First-principles data

At the HSE level, LaZnAl in P63mc (+3.38% shear strain between [11-20] and [1-100]) shows a theoretical E<sub>gap</sub> of 0.00 eV.

At the MN15-L level, Au9In3Bi2Sb in R3 (at 2 GPa) shows a theoretical E<sub>gap</sub> of 0.00 eV.

At the HSE level, NaHg<sub>2</sub>GaS<sub>4</sub> in I-42m, #121 (+0.75% biaxial strain parallel to (001)) shows a theoretical E<sub>gap</sub> of 1.70 eV.

At the HSE level, In<sub>6</sub>TaVO<sub>8</sub> in Pmm2, #25 (+1.6% biaxial strain parallel to (001)) shows a theoretical E<sub>gap</sub> of 1.99 eV.